First-principles data

r²SCAN gives Mn2Fe3Pt5 in P4/mmm (in the Mn2Fe3Ni5 lattice) (remark: doubtful: it relaxed to a cell whose proportions differ from the given one's by over 8%) a second-order elastic constant C13 of 448.1 GPa, a second-order elastic constant C33 of 618.7 GPa, a second-order elastic constant C44 of 245.2 GPa, a largest on-site spin moment of 3.641 μ_B, a Poisson's ratio from the Hill-averaged bulk and shear moduli of 0.347 and a longitudinal sound speed in the polycrystalline material of 6.298 km s⁻¹.

LDA (VWN) gives Ag2BiSbS2Cl4 in Amm2 a computed band gap of 0.77 eV.